First-principles data

r2SCAN+rVV10 run on BeAl2SiN4 (I-42m) finished: calculated electronic band gap = 4.0 eV
DFT-r2SCAN run on hexagonal AlC2Ta3 (P63/mmc), face: (0 0 1), rich: C finished: surface formation energy of the most stable termination of the (001) facet at the upper limit of the carbon chemical potential = 1.91 J/m^2, work function of the most stable (001) termination in the C-rich limit = 4.19 eV
DFT-r2SCAN run on RbU3O9 (P6/mmm) finished: heat of formation = -3.2 eV per atom
r2SCANh run on triclinic Ca7Mo8NiO32 (P1) finished: calculated electronic band gap = 4.0 eV
HSE06 (on a learned potential's structures, which DFT didn't relax again where its forces were small, with any size correction from that potential's own relaxations, and in HSE06's lattice) run on monoclinic FeLuO4Zn (P21/m), ion: O, by: vacancy, directions: 3 (remark: here with no correction for the supercell's size) finished: O vacancy migration barrier for 3D diffusion (HSE06) = 1.55 eV
DFT-r2SCAN run on tetragonal As4CaCo4La (P4/mmm) finished: B0 = 95 GPa
RPBE run on Bi4Sb3Te (Pm), (20-1) surface finished: surface energy = 0.1 J/m^2
DFT-r2SCAN run on triclinic ordered NiGe0.125Si0.875 (P-1), N at an interstitial site (N_i) finished: single-atom nitrogen binding energy in the host = -1.71 eV, excess volume of the cell with one added N atom over the pristine cell = 8.7 Å3, change in total magnetization of the cell upon insertion of one N atom = 0.00 μB
DFT-HSE06 run on Hg2ZnS3 (Cmc21) finished: calculated electronic band gap = 1.3 eV
HSE06, as a correction to r2SCAN run on tetragonal thorium germanate (ThGeO4) (I41/amd), (100) face finished: EA (HSE06) = 2.50 eV, IP_HSE06 = 8.34 eV
r2SCAN (on a learned potential's structures, which DFT didn't relax again where its forces were small, with any size correction from that potential's own relaxations) run on spinel magnesium orthogermanate, ion: Cu, by: interstitial, directions: 1 finished: interstitial Cu migration barrier along the lowest-energy path = 0.209 eV
DFT-r2SCAN run on cubic BIr6Y2 (Fm-3m), (331) face finished: vacuum work function = 4.1 eV